Calculated properties

| crystal | symmetry | system | method | remark | result |
|---|---|---|---|---|---|
| Ti₄Ta₃VN₄ | I4mm, #107 | - | GGA-PBEsol | doubtful: the cell and its end members may not have kept one structure | excess enthalpy over a mechanical mixture of P4/nmm TiVN and P4/nmm TiTaN 49.20 meV/atom |
| SrMgAu₅ | I4̄m2, #119 | (100) facet, 14.3 Å film | mBEEF | - | near-Fermi-level density of states (DOS, window half-width ≈ 0.2 eV) 0.277 states/eV per atom |